Simulation summary

| Formula | Space group | Case | Method | Remark | Result |
|---|---|---|---|---|---|
| reduced-density amorphous InGaZnO4 (ρ = 5.53 g cm⁻³) | - | Zn atom (with a share of the trapped electrons; neighbours O at 1.88 Å; H at 1.64 Å; nearest metal In at 2.58 Å; 1.64 Å from the defect) at an O vacancy holding one H (charge -1; as H on metal; the missing O was bonded to 1 Ga and 2 Zn; nearest metals Zn at 1.8 Å, Zn at 2.5 Å, Ga at 2.7 Å, Zn at 3.4 Å and Ga at 3.8 Å) | r²SCAN ΔSCF | not checked against measurements; a learned potential made the glass; metals trap two of the electrons, and in HSE06 such forms are almost never as stable as charge +1; without the cell's charged background, about 0.2 eV higher per unit of positive charge | Zn 2p BE shift vs. mean Zn BE of the defect-free film 0.58 eV |
| second intermediate in the aqueous oxidation of the Ge-Si bond of Ge(GeH3)(SiH3)(OH)-SiH3 (a cluster model of SiGe) by H2O2 | - | 3 further explicit waters, etchant at 1 mol/L, multistep oxidation; at this point: with the bond broken and nothing in its place | B3LYP-D4/C-PCM | - | Ge–Si distance to the leaving group 4.472 Å |
| 70.5° [110] (0 0 1)/(-2 2 1) asymmetric tilt grain boundary in CsCl-type NiAl | - | - | DFT (PBEsol) | not checked against measurements | grain boundary energy per unit area 0.59 J/m² |
| Ru | P63/mmc, #194 | migration of a substitutional Ta impurity atom into a neighboring V_Ru, jump distance 2.64 Å, fractional displacement (0.33, 0.67, 0.5) | DFT (PBEsol) | not checked against measurements | activation barrier for the jump 1.20 eV |
| bare Mo(110) | - | one impact of a neutral 25 eV F atom, incident along the normal, on a line that passes 0.87 Å from Mo at the top and 0.84 Å from Mo 2.1 Å below the top, slab at 0 K, depths below the host's highest atom, negative above it | r²SCAN molecular dynamics | one trajectory, not a mean | instantaneous depth of the bombarding particle 21.7 fs into the trajectory -0.52 Å; instantaneous depth of the bombarding particle 27.5 fs into the trajectory -0.62 Å; instantaneous depth of the bombarding particle 33.2 fs into the trajectory -1.04 Å; instantaneous depth of the bombarding particle 38.4 fs into the trajectory -1.50 Å; instantaneous depth of the bombarding particle 48.9 fs into the trajectory -2.38 Å; instantaneous depth of the bombarding particle 54.3 fs into the trajectory -2.79 Å |
| amorphous HfO2 with 6.7×10¹⁴ OH/cm² | - | inhibitor layer of chlorotrimethylsilane (bound by SiMe3Cl + H* → SiC3H9* + HCl), 1.19 nm² periodic slab model | optB88-vdW//r²SCAN+rVV10 | r2SCAN+rVV10 missed its lab check on layers' densities and losses; one patch of a glass that a learned potential made | saturated surface coverage, with filling stopped when sites run out or the energy gain per further molecule is more than 0.5 eV below that of the first 3.3 molecules per nm² |
| quartz (SiO2) | P3221, #154 | Al_Si-Al_Si, charge -1, C1 symmetry, atom: the defect's Al, with 4 O as neighbours | RPBE at r²SCAN's lattice | - | Einstein wavenumber ν̃_E in the stiffest direction with the remaining atoms held fixed 555 cm-1 |
| amorphous In-Ga-Zn oxide (In:Ga:Zn = 2:2:1) | - | Zn atom (with a share of the trapped electrons; neighbours O at 1.98, 1.98 and 2.01 Å; nearest metal In at 2.62 Å; 5.42 Å from the defect) at interstitial H (charge -1; as a hydroxyl; nearest metals In at 2.6 Å, In at 2.8 Å, In at 2.9 Å, Ga at 3.0 Å and In at 3.1 Å) | r²SCAN ΔSCF | not checked against measurements; a learned potential made the glass; the structure isn't a minimum in HSE06; metals trap two of the electrons, and in HSE06 such forms are almost never as stable as charge +1; includes a lasting rearrangement of the glass; without the cell's charged background, about 0.2 eV higher per unit of positive charge | Zn 2p BE shift vs. mean Zn BE of the defect-free film -0.09 eV |
| gaseous Pd(MeCp)2 | - | - | ωB97M-V//PBE0-D3(BJ) | a ground state's spin is unsure | ground-state spin multiplicity (2S+1) 3 |
| Gd-doped m-ZrO2 (P21/c), 6.25 cat% Gd, with 1.56% compensating O vacancies | - | polar-phase (001) in-plane lattice, ε_∥ = +2%, this phase in its lowest-energy epitaxial orientation, single quasirandom Zr30Gd2O63 supercell | HSE06 on r²SCAN+rVV10 geometries | not checked against measurements; 4f levels left out | calculated bandgap energy (counting any defect levels) 5.2 eV |
| *CH3C(C)CH2 → *CH3CC + *CH2 on the Al-terminated (110) facet of Al3Ta | - | - | rev-vdW-DF2 | not checked against measurements | reaction energy for separately adsorbed reactants and products 0.50 eV |
| interstitial hydrogen at the commensurate interface between Ti(0001) and silicon-terminated CoSi2(111) | - | solute in its most stable interstice, coverage 1 atom per 0.86 nm², 7 surface cells matched to 12, twisted by 10.9°, Ti lattice strained -2.2% and -2.2% | r2SCAN meta-GGA | not checked against measurements; an idealized interface, with no sites tried inside the Ti; the partner has distorted; the host has moments that may be an artifact; the interface was relaxed in a higher electronic state | E_seg relative to a bulk CoSi2 interstitial site (negative = bound) -1.79 eV |